Simulation summary

Calculations on Sc₈O₈STe₃ (space group P4/mmm, No. 123) with DFT-PBEsol yield a theoretical density of 4.881 g/cm^3, a mean NN distance of 2.302 Å, a lattice parameter a of 3.655 Å, a cell parameter along the c axis of 22.98 Å and a mean distance d_avg of the 4 nearest atoms from the Sc site of 2.078 Å.

Calculations on PbZnTe₂ (space group R3̄m, No. 166) with DFT-PBEsol yield a theoretical density of 7.986 g/cm^3, a mean NN distance of 2.945 Å, a lattice parameter a of 4.227 Å, a cell parameter along the c axis of 21.28 Å and a mean distance d_avg of the 3 nearest atoms from the Te site of 2.865 Å.

Calculations on BaPbHf₂O₆ (space group P4/mmm, No. 123) with DFT-PBE yield a theoretical density of 9.018 g/cm^3, a mean NN distance of 2.262 Å, a lattice parameter a of 4.188 Å, a cell parameter along the c axis of 8.372 Å and a mean distance d_avg of the 12 nearest atoms from the Pb site of 2.955 Å.

Calculations on PtSb₄ (space group Ccce, No. 68) with DFT-r2SCAN yield a theoretical density of 8.883 g/cm^3, a mean NN distance of 2.785 Å, a lattice parameter a of 6.349 Å, a cell parameter along the b axis of 12.37 Å, a cell parameter along the c axis of 6.497 Å and a mean distance d_avg of the 4 nearest atoms from the Sb site of 2.992 Å.

With DFT-PBE, we obtain for zinc blende gallium monophosphide (space group F4̄3m, No. 216) ((001) plane strained biaxially by -3%) a theoretical density of 4.160 g/cm^3, a mean NN distance of 2.356 Å, a shortest center-to-vertex distance in the P coordination polyhedron of 2.356 Å, a distance from phosphorus to the furthest atom in its first coordination sphere of 2.356 Å and an out-of-plane strain ε⊥ for the (001) orientation of 2.487 %. When unstrained GaP (F-43m) is measured, the density is 4.1297 g/cm³ (single crystal, 300 K).

With DFT-PBE, we obtain for V2Ti2CN (space group Pm) a theoretical density of 5.285 g/cm^3, a mean NN distance of 2.030 Å, a lattice parameter a of 4.746 Å, a cell parameter along the b axis of 2.974 Å, a cell parameter along the c axis of 4.978 Å and an interaxial angle β in the conventional cell of 90.22 °.

With DFT-PBEsol, we obtain for Eu₆ZnIn (space group P6̄m2, No. 187) a theoretical density of 7.544 g/cm^3, a mean NN distance of 3.381 Å, a lattice parameter a of 7.053 Å, a cell parameter along the c axis of 5.580 Å and a mean distance d_avg of the 12 nearest atoms from the Zn site of 3.464 Å.

Calculations on HfSiC₂ (space group P6₃mc, No. 186) with DFT-PBE yield a theoretical density of 7.197 g/cm^3, a mean NN distance of 1.958 Å, a lattice parameter a of 3.369 Å, a cell parameter along the c axis of 10.83 Å and a mean distance d_avg of the 4 nearest atoms from the Hf site of 2.130 Å.